Formula  Space group  Functional  Remark  Magnetization M [Bohr magnetons per atom]
HfNb<sub>2</sub>O<sub>7</sub>  C2/c, No. 15  r2SCAN meta-GGA  -  0.00
SnGeO  P-1, No. 2  r2SCAN+rVV10  -  0.00
SrLaMo  P4/nmm, No. 129  r2SCAN meta-GGA  the magnetic order is undecided  0.03
ScSnSbS<sub>5</sub>  P2<sub>1</sub>/m, No. 11  r2SCAN+rVV10  -  0.00
ZnIr<sub>2</sub>S<sub>5</sub>  P2<sub>1</sub>/m, No. 11  r2SCAN+rVV10  -  0.00
NaLaAu<sub>2</sub>As<sub>2</sub>  Pnnm, No. 58  r2SCAN meta-GGA  -  0.00
Cu<sub>2</sub>Zr<sub>2</sub>O<sub>5</sub>  P-1, No. 2  r2SCAN meta-GGA  -  0.00
La<sub>4</sub>CuTi<sub>2</sub>O<sub>11</sub>  Amm2, No. 38  HSE06 hybrid DFT  -  0.00
Ti<sub>3</sub>CoC<sub>4</sub>  Cmmm, No. 65  r2SCAN meta-GGA  -  0.00
Sr<sub>2</sub>MnO<sub>3</sub>  Pnma, No. 62  r2SCAN meta-GGA  -  0.00
MgMn<sub>2</sub>Te<sub>3</sub>  I4/mmm, No. 139  r2SCAN+rVV10  -  0.00
CaMo  P2<sub>1</sub>/m, No. 11  r2SCAN meta-GGA  -  0.04
Zn<sub>2</sub>InAlS<sub>5</sub>  P3m1, No. 156  optB86b-vdW  -  0.00
Ti5Mn4Ga  P4/mmm  DFT (PBEsol)  the magnetic order is undecided  0.12
BiAl3O6  Cmc2_1, orthorhombic  r2SCAN+rVV10  -  0.00
NiSb<sub>3</sub>O<sub>6</sub>  P1, No. 1  r2SCAN+U+rVV10  -  0.00
Zr<sub>3</sub>MoN<sub>5</sub>  P-4, No. 81  r2SCAN meta-GGA  -  0.00
Li<sub>5</sub>Fe<sub>3</sub>O<sub>8</sub>  C222, No. 21  r2SCAN+U  the magnetic order is undecided  0.19
Co3MnO8  P-3m1  r2SCAN meta-GGA  -  0.00
Li3ScNi2  Cm  r2SCAN meta-GGA  -  0.00
MgZrN<sub>2</sub>  I4<sub>1</sub>/amd, No. 141  r2SCAN meta-GGA  -  0.00
WNF  P6<sub>3</sub>cm, No. 185  r2SCAN meta-GGA  -  0.00
CuAu2GeP2  Cmmm  r2SCAN+rVV10  -  0.00
ordered K<sub>0.5</sub>Na<sub>0.5</sub>RuO<sub>3</sub>  P4/mmm, No. 123  r2SCAN meta-GGA  -  0.00